First-principles data

compound & symmetry & system & functional & remark & result & lab value \\
\hline
rock-salt GeSe & #225 & - & DFT (PBE) & - & D$_{calc}$ 5.565 g/cm^3; mean NN distance 2.828 Å; cell length a 5.656 Å; avg. NN distance at the Se site (6 neighbors) 2.828 Å & a = 5.73 Å (high-temperature cubic B1); GeSe (orthorhombic, Pnma): density = 5.6 g/cm³ (298 K) \\
AuPb2Sn2 & Ccc2 & -1% biaxial strain in the (001) plane & DFT (PBEsol) & - & volume per atom 26.4 A^3/atom & - \\
TiNi & #129 & +2% biaxial strain in the (001) plane & DFT (LDA) & - & density of states at the Fermi energy 1.204 states/eV per atom; mean magnitude of the group velocity on the Fermi surface 2.204 10⁵ m/s; energy relative to the unstrained structure 7.888 meV per atom; mean in-plane stress σ$_{∥}$ (positive = tensile) 4.851 GPa & - \\
PtPdIr$_{2}$Si$_{4}$ & #6 & - & MACE-MPA-0 (machine-learned potential) & without LO-TO splitting & maximum zone-center phonon frequency (no LO-TO splitting) 391 cm^-1 & - \\